DFT results

r²SCAN+rVV10 run on monoclinic C2H8Cl2CuN4 (C2/c), (1 0 0) surface, H-terminated, with H, C, H, H and H beneath finished: vertical relaxation of surface hydrogen (negative towards the centre of the slab) = 0.06 angstrom
r²SCAN with HSE06 band edges run on tetragonal MgK2H4 (I4/mmm), Mg-site Cu (Cu_Mg) (remark: further charges may be stable) finished: (0/-) CTL above the VBM = 2.77 eV, (0/-) CTL below the CBM = 1.74 eV
r²SCAN with HSE06 band edges run on orthorhombic Ga2GeO5 (Cmcm), Ga-on-Ge antisite (Ga_Ge) finished: number of unpaired electrons in the +2 charge state = 1, number of unpaired electrons in the +1 charge state = 0.00, number of unpaired electrons in the 0 charge state = 1, number of unpaired electrons in the -1 charge state = 0.00
r²SCAN+rVV10 run on monoclinic C12H8FeN10 (C2/m), (1 0 0) surface, H-terminated, with H, C, C, CH, N and C beneath finished: γ_surf = 0.2 J/m²
r²SCAN run on triclinic KSb2PO12S2 (P-1), (0 1 1) surface, K-terminated, with O beneath, from the bulk band edges finished: IP = 6.3 eV
HSE run on spodumene (AlLiSi2O6), Al-site Mg (Mg_Al) (remark: further charges may be stable) finished: (0/-) CTL above the VBM = 0.92 eV, (0/-) CTL below the CBM = 6.62 eV
r²SCAN run on pyrite-type palladium diantimonide, (1 1 1) surface, terminated by 3 Sb, with Sb beneath finished: direction-averaged surface stress (tensile positive) = 0.7 N/m
r²SCAN run on rock-salt yttrium arsenide (Fm-3m), (1 1 0) surface, YAs-terminated, with YAs beneath finished: vertical relaxation of surface yttrium (negative towards the centre of the slab) = -0.21 angstrom, vertical relaxation of surface arsenic (negative towards the centre of the slab) = 0.07 angstrom
HSE run on monoclinic HZO (HfZrO4) (Pc), Ta–Y complex (Ta_Hf–Y_Zr), ordered alloy (remark: some electrons of Ta_Hf–Y_Zr(-3) may be the host's own) finished: (-/3-) CTL above the VBM = 5.24 eV, (-/3-) CTL below the CBM = 0.35 eV
r²SCAN with HSE06 band edges run on monoclinic Ca5SrO6 (C2/m), Ca vacancy defect (Vac_Ca), Wyckoff site 4g, x = 0, y = 0.33, z = 0 finished: no-phonon line energy for electron trapping by the defect in charge state -1 = 3.80 eV, lattice reorganization energy λ (e⁻ capture, initial q = -1) = 0.86 eV, mean energy of the phonons coupled to electron capture by a center of charge -1 = 49 meV, lower bound on the Huang–Rhys factor S for electron capture in charge state -1 = 17.6, classical barrier for nonradiative electron capture in the -1 charge state = 2.53 eV, luminescence band maximum for radiative capture of an electron by the defect with charge -1 = 2.94 eV
r²SCAN with HSE06 band edges run on trigonal barium magnesium niobate (Ba3MgNb2O9) (P-3m1), H in an interstitial position (H_i), under the most favorable growth conditions for the defect (remark: further charges may be stable) finished: formation energy at the VBM for charge state +1 = -1.66 eV, formation energy at the VBM for charge state 0 = 2.14 eV, formation energy at the VBM for charge state -1 = 6.73 eV
r²SCAN run on Cu2MnAlSe4 (I-4), (110) surface, ending in CuMnSe2 over CuAlSe2 finished: work function φ = 5.6 eV